With harmonic transition-state theory on optB88-vdW//rev-vdW-DF2, we obtain for the reaction CH3C(CH2)CHC(CH3)CH2O* → dmpd* + O* on Ru(10-11) (dmpd: 2,4-dimethylpentadienyl) (remark: the same calculation in rev-vdW-DF2 missed its lab check on barriers) a log10 of the forward rate constant in s⁻¹ at 200 °C of 7.5, a log10 of the forward rate constant in s⁻¹ at 300 °C of 8.6, a log10 of the forward rate constant in s⁻¹ at 400 °C of 9.3 and a lg(k_rev/s⁻¹) at 300 °C, site-normalised, unit coverages of -2.3.